At the HSE06 on r2SCAN geometries level, the recoil ejection of SiF from the surface of Si(111):H (1 H per top Si) after H → F exchange at 5.2 sites/nm² (SiF recoiling as a unit along the outward normal, bound to the surface by 3 Si–Si bonds, its Si initially 1.62 Å below the uppermost atom, 1.15 nm² supercell at 0 K) (remark: the same calculation in r2SCAN missed its lab check on differences between elements' cohesive energies) shows a single-point removal energy of neutral SiF with no geometry optimization of 6.30 eV.